Simulation summary

SrCr3O(PO4)3 (space group P21/m, No. 11) by r2SCAN+U → E_form -2.62 eV/atom
zirconium cobalt silicide (Zr2CoSi) (space group Amm2, No. 38) by r²SCAN → mean atomic volume 17.5 Å3/atom